Calculated properties

DFT (r2SCAN) run on La2Au (I4/mcm) finished: calculated energy gap = 0.00 eV
DFT (r2SCAN) run on Zr3Ni2Pd2Sb4 (Pm) finished: mean Bader atomic volume of zirconium = 15.1 Å^3, mean Bader atomic volume of nickel = 14.2 Å^3, mean Bader atomic volume of palladium = 20.6 Å^3, mean Bader atomic volume of antimony = 26.3 Å^3